Computed values

NbNi in P4/mmm | GGA-PBEsol | DOS within ~0.2 eV of E_F 0.896 states/eV per atom | average electron speed at the Fermi level 4.523 10⁵ m/s